Simulation summary

* orthorhombic CdSb2 (space group #33), (100)-oriented surface, 11.3 Å thick film: PET-OMAD-S (machine-learned potential) surface energy σ 0.25 J/m²
* monoclinic Ni3Cd2Sn2 (space group #12), (110)-oriented surface, 11.6 Å thick film: DFT (LDA) (remark: doubtful: it includes the strain energy of another functional's geometry) surface energy σ 1.59 J/m²
* monoclinic Zr2NiP (space group #11), (010)-oriented surface, 5.5 Å thick film: DFT-PBE surface energy σ 1.97 J/m²
* NbW2 (space group I4/mmm), (001) surface, 4.8 Å film: DFT-PBE surface energy σ 4.16 J/m²
* orthorhombic AgCuS (space group #63), (010)-oriented surface, 6.8 Å thick film: PBE+D3(BJ) (remark: doubtful: it includes the strain energy of another functional's geometry) surface energy σ 0.73 J/m²
* trigonal SiAl2 (space group #164), (10-10)-oriented surface, 17.2 Å thick film: MACE-MPA-0 (machine-learned potential) surface energy σ 0.75 J/m²
* monoclinic ZrTiSi2 (space group #11), (010)-oriented surface, 3.7 Å thick film: PET-OMAD-S (machine-learned potential) surface energy σ 2.04 J/m²
* cubic ZrPtSi (space group #216), (110)-oriented surface, 10.7 Å thick film: DFT (LDA) (remark: doubtful: it includes the strain energy of another functional's geometry) surface energy σ 2.42 J/m²
* cubic MnS2 (space group #205), (001)-oriented surface, 5.5 Å thick film: DFT (LDA) (remark: doubtful: it includes the strain energy of another functional's geometry) surface energy σ 1.33 J/m²
* CoFe (space group P21/m), (010) surface, 11.8 Å film: PET-OMat-S (machine-learned potential) surface energy σ 2.34 J/m²
* MoSi2-type Hf2Cu, (001)-oriented surface, 5.6 Å thick film: DFT-PBE surface energy σ 2.49 J/m²
* fluorite-type CoSi2 (space group Fm-3m), (111) surface, 9.3 Å film: DFT-PBE surface energy σ 1.50 J/m²